Calculated properties

| formula | symmetry | case | theory | remark | result | experiment |
|---|---|---|---|---|---|---|
| single Na atom adsorbed on a suspended 2H-MoTe$_{2}$ monolayer | - | - | HSE06 | a charge is only barely stable | most stable charge with Fermi level in mid gap 1 e; highest stable charge 1 e; lowest stable charge -1 e | - |
| bare TiN(100) | - | reaction [C4H7O]* + MoF6 → F* + [C4H7O]MoF5* at a full inhibitor layer of butanal (bound by butanal → C4H7O* + ½ H2; 5.6 per nm²), 1.78 nm² cell | r2SCAN+rVV10 | not checked against measurements; from a constrained structure, not a true saddle; the top may be a constrained point on the way into the layer | transition-state energy (relative to the separated reactants) -0.24 eV | - |
| single Mo adatom on 1 ML pseudomorphic Rh/Ir(111) | - | - | r2SCAN+rVV10 | the added element's arrangement is assumed | energy in the hcp hollow less that in the fcc hollow -0.274 eV | - |
| electron-attachment-induced dissociation of gaseous MoBr into Br⁻ and a neutral molybdenum atom | - | - | CCSD(T)//ωB97X-D3(BJ) | not checked against measurements | thermochemical threshold energy at 0 K -0.10 eV | - |
| BaCu8As4 | I4/m | - | r2SCAN | - | lattice constant a 10.438 Å; lattice constant c 3.928 Å | a = 10.455, c = 3.969 Å |
| inward transport of oxygen atoms at the (100)-oriented copper surface | - | θ_O = 1.7 atoms/nm², lowest surface minimum → lowest subsurface minimum ≤ 2.15 Å deep | r2SCAN+rVV10 + harmonic transition-state theory on rescaled rev-vdW-DF2 geometries and vibrations | - | log10 of the rate constant in s⁻¹ (200 °C) -15.3; log10 of the rate constant in s⁻¹ (300 °C) -10.4; log10 of the rate constant in s⁻¹ (400 °C) -7.0 | - |
| dried a-SiO$_{2}$ substrate with strained Si exposed at the surface and free OH at 1.4 groups/nm² | - | SnCl4 adsorbed, slab cell with a surface area of 1.45 nm² | r2SCAN+rVV10 | not checked against measurements; one patch of a glass that a learned potential made; the slab has a lower form | molecular adsorption energy (negative if bound) -0.89 eV | - |
| Σ9 [1-10] ATGB with (111) and (-1-15) boundary planes in Al (fcc) | - | - | r2SCAN | not checked against measurements | work of separation 1.52 J/m² | - |
| bare monoclinic WO3(001) | - | ligand transfer O* + SOCl2 → O-SOCl* + Cl*, which hands Cl to a top W atom (originally bonded to 5 O), 1.08 nm² cell | transition-state theory on ωB97M-V//r2SCAN+rVV10 | not checked against measurements | log10 of the rate of crossing the barrier in s⁻¹ (from the gas at 1 Torr, per free site, 150 °C) -1.6; log10 of the rate of crossing the barrier in s⁻¹ (from the gas at 1 Torr, per free site, 250 °C) -1.3; log10 of the rate of crossing the barrier in s⁻¹ (from the gas at 1 Torr, per free site, 350 °C) -1.0; log10 of the rate constant of crossing the barrier in s⁻¹ (from the adsorbed state, 150 °C) -0.1; log10 of the rate constant of crossing the barrier in s⁻¹ (from the adsorbed state, 250 °C) 2.3; log10 of the rate constant of crossing the barrier in s⁻¹ (from the adsorbed state, 350 °C) 3.9 | - |
| amorphous InGaZnO4 of low density (4.75 g/cm³) | - | O atom (bonded to 1 In, 1 Ga and 1 Zn at 1.82 to 2.05 Å), defect-free, quenched sample 6 | HSE06 on r2SCAN geometries | such values missed their lab check; a learned potential made the glass | quadrupole coupling C_Q of ¹⁷O 4.61 MHz | - |
| FSG (SiOF) with 7 at.% F (modeled as Si$_{36}$F$_{8}$O$_{68}$) | - | one Ne atom, lowest-energy solute site in one amorphous cell, centred 3.03 Å from the nearest atom of the solute-free host, minimum solute–host separation r(Ne–F) = 3.03 Å | r2SCAN+rVV10 | not checked against measurements; the glass is a bond-switching model | solution energy (from the free gas, negative if bound) -0.15 eV; zero-point correction to the solution energy 0.01 eV | - |
| Al(C2H5)2(EtCp) adsorbed on Al-terminated RuAl(100) | - | - | detailed balance with unit sticking on optB88-vdW//rev-vdW-DF2 | the same calculation in rev-vdW-DF2 missed its lab check on binding energies | log10 of the desorption rate constant in s⁻¹ (200 °C) 0.5; log10 of the desorption rate constant in s⁻¹ (300 °C) 3.9; log10 of the desorption rate constant in s⁻¹ (400 °C) 6.3 | - |
| amorphous In2O3 | - | In atom (bonded to 6 O; to 5 O without the defect; 3.42 Å from the defect) at an O vacancy holding one H (charge +1; as H on metal; the missing O was bonded to 4 In; nearest metals In at 1.8 Å, In at 2.6 Å, In at 2.6 Å, In at 3.6 Å and In at 3.6 Å) | r2SCAN | such values missed their lab check, which had only other elements; a learned potential made the glass; includes a lasting rearrangement of the glass | quadrupole coupling C_Q of ¹¹⁵In 345 MHz; field-gradient asymmetry η 0.19 | - |
| wurtzite-phase Zn$_{0.67}$Mg$_{0.33}$O with an uncompensated oxygen vacancy concentration of 6.25% of O sites | - | zero pressure, one Zn$_{32}$Mg$_{16}$O$_{45}$ SQS | LDA | the same calculation in r2SCAN+rVV10 missed its lab check | optical permittivity perpendicular to c 4.27; optical permittivity along c 4.40 | - |
| otherwise H-covered Ge(001)-2×1, with its top layer of Si | - | cell's unreacted Si-H bonds (14, held in place) around the step Cl* + H* → HCl(g) (with both atoms from the first of two neighbouring top atoms that aren't dimerised (SiH-Cl and SiH-H); each site atom also has an outer H), A$_{cell}$ = 2.6 nm² | PBEsol Born charges | not checked against measurements; the product may have lower forms; rough, from few k-points | summed infrared intensity of their stretches (after the step, field normal to the surface) 210 km/mol | - |
| aqueous [Pd(NO$_{3}$)(OH)(H$_{2}$O)$_{2}$] complex | - | square planar, singlet, ligand bound by 1 O; ligand, in any protonation state: nitrate | B3LYP-D4/C-PCM with no outer waters | - | highest harmonic wavenumber 3780 cm-1 | - |